First-principles data

We ran r²SCAN+rVV10 on a surface O atom (bonded to H and Ti, and to Zr of the adsorbate; 0.4 Å above the adsorbate-free surface's top heavy atom) beside intact adsorbed ZrCl4 on hydroxylated anatase TiO2(001), with 4.7 terminal OH per nm² (coverage 0.78 per nm²) (remark: the real surface's full reconstruction is left out) and found that its d(O–H) is 0.96 Å, its d(O–Ti) is 2.01 Å and its surface–adsorbate O–Zr bond length is 2.12 Å.